Calculated properties

Cd₄TeSe₂S [Cm, #8] by HSE12 → calculated bandgap energy 1.73 eV
BaSr₈Ca₄, film with its surfaces parallel to the (100) planes, around 7 Å in thickness, indices relative to the ordered structure's axes, outermost Ca exchanged for Li by HISS → calculated bandgap energy 0.00 eV
MoReS2Te2 [Imm2], (110) surface, 5.0 Å film by r2SCAN meta-GGA → calculated bandgap energy 0.00 eV
(1 0 0)-oriented Hf₄CoBi₂ surface [I4/mcm, #140], 10.9 Å thin film by HSE06 hybrid DFT → calculated bandgap energy 0.00 eV
YGaN2 [P3121] by LAK → calculated bandgap energy 3.62 eV
(101̄0)-oriented SrThCl₆ surface [R3̄, #148], 9.8 Å thin film by HSE06 hybrid DFT → calculated bandgap energy 4.27 eV
Co4InS8 [F-43m], (001) surface, 9.6 Å film by DFT (PBEsol) → calculated bandgap energy 0.00 eV
(112̄0)-oriented MgZn₃S₃Se surface [P3m1, #156], 9.7 Å thin film by HSE06 hybrid DFT → calculated bandgap energy 3.41 eV
(1 0 0)-oriented K₂CdSbH surface [P2₁/m, #11], 7.1 Å thin film by DFT-LDA → calculated bandgap energy 1.00 eV
(0 0 1)-oriented BaAgCrTe₃ surface [P2₁/m, #11], 9.5 Å thin film by PBEsol+DMFT → calculated bandgap energy 0.00 eV
Cd₂Sn₂PSb₃ [C2, #5] by r2SCAN meta-GGA → calculated bandgap energy 0.00 eV
(101̄0)-oriented TiIrPt surface [P6₃/mmc, #194], 11.3 Å thin film by HSE06 hybrid DFT → calculated bandgap energy 0.00 eV
Y₃NiIn₅ [P6̄2m, #189] by HSE06 hybrid DFT → calculated bandgap energy 0.00 eV
La3Ni4Si2 [C2/m], (010) surface, 8.0 Å film by HSE06 hybrid DFT → calculated bandgap energy 0.00 eV
yttrium orthoaluminate [Pmc2₁, #26] by HSE06 hybrid DFT → calculated bandgap energy 6.08 eV
MoCrAs₄ [Cm, #8] by HSE06 hybrid DFT → calculated bandgap energy 0.00 eV
ZrNbSe₄ [P2/m, #10], nanosheet, layer count 1 by HISS+SOC → calculated bandgap energy 0.00 eV
(1 0 1)-oriented La₂Hf₂O₅Se₂ surface [I4/mmm, #139], 4.0 Å thin film by r2SCAN+rVV10 → calculated bandgap energy 2.86 eV
UNI [P4/nmm, #129], nanosheet, layer count 1 by rVV10+SOC (remark: doubtful) → calculated bandgap energy 0.00 eV
Ag₅Al₃, film with its surfaces parallel to the (100) planes, thickness ≈ 9 Å, indexed as {103} in the underlying tetragonal cell, Au substituted for the outermost Ag by rMS-RPBEl → calculated bandgap energy 0.00 eV
FeNb₂TeS₅ [Cm, #8] by PBEsol+DMFT → calculated bandgap energy 0.00 eV
Hf3NbN4 [R-3m] by HISS → calculated bandgap energy 0.00 eV
GaAlAs2 [Imm2], (100) surface, 3.7 Å film by r2SCAN meta-GGA → calculated bandgap energy 0.00 eV
K₂CuAuCl₂Br₄ [I4/mmm, #139] by TASK → calculated bandgap energy 0.55 eV